First-principles data

r2SCAN meta-GGA predicts that ScNi2RuC in P4/mmm, no. 123 has an interband ε2 (0.5 eV) of 34, an interband ε2 (0.75 eV) of 24, an interband ε2 (1 eV) of 17, an interband ε2 (1.25 eV) of 17, an interband ε2 (1.5 eV) of 16 and an interband ε2 (2 eV) of 22.
HSE06 hybrid DFT predicts that Na2ZnPtO4 in P2/m, no. 10 has a computed least direct gap of 3.08 eV, a computed band gap with spin-orbit coupling of 2.71 eV and a computed least direct gap with spin-orbit coupling of 3.10 eV.